Calculated properties

formula, symmetry, case, theory, remark, result, measured
manganese(II) selenide (MnSe), P63/mmc, at 16 gigapascals, PBEsol, not the ground state, DOS within ~0.2 eV of EF 0.617 states/eV per atom; average electron speed at the Fermi level 3.733 10⁵ m/s; degree of spin polarisation around EF -24.15 %; maximum spin magnetic moment on a single atom 1.916 μ_B, -
Co3In2Mn3N2, Pmmm, -, PBE, -, DOS within ~0.2 eV of EF 0.938 states/eV per atom; degree of spin polarisation around EF -19.56 %; maximum spin magnetic moment on a single atom 1.665 μ_B, -
NiCo2Al2, P3m1, -, PBE, -, DOS within ~0.2 eV of EF 1.138 states/eV per atom; degree of spin polarisation around EF -58.87 %; maximum spin magnetic moment on a single atom 1.478 μ_B, -
IPW, P-6m2, at 4 gigapascals, LDA, -, DOS within ~0.2 eV of EF 0.478 states/eV per atom, -
R8 germanium, -, -, SCAN, -, DOS within ~0.2 eV of EF 0.105 states/eV per atom, -
gold (Au), -, -, r2SCAN, -, DOS within ~0.2 eV of EF 0.272 states/eV per atom; average electron speed at the Fermi level 14.25 10⁵ m/s; polycrystalline shear modulus in the Voigt-Reuss-Hill approximation 20.40 GPa; Hill Young's modulus EH 58.62 GPa; single-crystal elastic constant C11 169.7 GPa; single-crystal elastic constant C12 145.9 GPa, "shear modulus = 28.5 GPa (fcc), Young's modulus = 79 GPa (fcc, 293 K, annealed), C11 = 186 GPa (fcc), C12 = 162.98 GPa (single crystal, 296.5 K)"
CaAl2Si2, P-3m1, on the lattice of SrAl2Si2, PBE, -, DOS within ~0.2 eV of EF 0.107 states/eV per atom, -
titanium monoaluminide (TiAl), P-6m2, at 8 gigapascals, PBEsol, -, DOS within ~0.2 eV of EF 1.166 states/eV per atom; average electron speed at the Fermi level 3.089 10⁵ m/s, -
alpha-Sr2VO4, I4/mmm, -, WC, -, DOS within ~0.2 eV of EF 0.338 states/eV per atom; degree of spin polarisation around EF 83.02 %; maximum spin magnetic moment on a single atom 0.684 μ_B, -
AgCu, P4/mmm, -3% uniaxial strain along [001], PBEsol, -, DOS within ~0.2 eV of EF 0.293 states/eV per atom; average electron speed at the Fermi level 10.15 10⁵ m/s, -
ilmenite CoMnO3, -, "biaxial ε∥ = -0.8%, (0001) plane", LDA, not the ground state, DOS within ~0.2 eV of EF 0.676 states/eV per atom; degree of spin polarisation around EF -78.62 %; maximum spin magnetic moment on a single atom 2.892 μ_B, -
La2MnO6Si, P4/mmm, -, WC, -, DOS within ~0.2 eV of EF 0.222 states/eV per atom; degree of spin polarisation around EF -67.22 %; maximum spin magnetic moment on a single atom 3.034 μ_B, -